DFT results

DFT-PBEsol predicts that MgCdZn$_{2}$SeS$_{3}$ (space group Cm) has an average nearest-neighbor distance around S (CN = 4) of 2.415 angstrom and an average nearest-neighbor distance around Se (CN = 4) of 2.504 angstrom.
DFT-HSE06 predicts that Cd$_{2}$Hg$_{2}$ZnS$_{5}$ (space group Cm) has an average nearest-neighbor distance around S (CN = 4) of 2.518 angstrom.